Calculated properties

second reaction intermediate for hydrolysing the Ge–Se bond of GeH2(OH)–SeGeH3 (a cluster representing GeSe) under acid conditions with H3O⁺ in water, 3 further explicit waters, etchant at 1 mol/L, associative path; at this point: adduct by B3LYP-D4/C-PCM -> interatomic distance r(Ge-Se) for the bond to the departing group 2.963 angstrom
(0001)-oriented hexagonal La2O3 with a hydroxylated surface carrying 10.0 OH sites per nm², surface O atom (bonded to H and La, and to Al of the adsorbate; 1.1 Å above the adsorbate-free surface's top heavy atom) beside the adsorbed product of the step O-H* + O-AlMe(OiPr)* → (O)2Al(OiPr)* + CH4 (earlier: AlMe2(OiPr) monomer binds at O-H and loses Me as CH4), coverage 0.83 per nm² by r²SCAN on r²SCAN+rVV10 geometries (remark: one of several forms of this termination; the surface is metastable, as it has a lower form; the product may have lower forms) -> Q_Bader of O (ground state) -1.42 e